DFT results

According to DFT-LDA, Si1 Ta1 (I-4m2, no. 119) has a density of states within about 0.2 eV of the Fermi level of 0.500 states/eV per atom and a mean Fermi velocity of 6.410 10⁵ m/s.